First-principles data

DFT (r2SCAN) predicts that Ba3RuOH6 in #127 has a computed band-gap energy of 0.00 eV.
Experiment gives CdSiP2 (chalcopyrite, I-42d) a band gap of 2.21 eV. DFT (r2SCAN) predicts that chalcopyrite cadmium silicon phosphide (spin-restricted) has a computed band-gap energy of 1.60 eV.
hybrid DFT (HSE06) predicts that CsBa2GeO4F in #140 has a computed band-gap energy of 5.72 eV.
hybrid DFT (HSE06) predicts that Li6TaTe3SeI3 in #146 has a computed band-gap energy of 2.80 eV.
r2SCAN+rVV10 gives ZrTi2O in #65 a computed band-gap energy of 0.00 eV.
DD-RSH-CAM with spin-orbit coupling predicts that Zn4Sn3O10 in #12 has a computed band-gap energy of 3.72 eV.
DFT (r2SCAN) gives MnCoAl2 in #139 a computed band-gap energy of 0.00 eV.
DFT (r2SCAN) predicts that Mg6GeN2Se in #225 has a computed band-gap energy of 1.91 eV.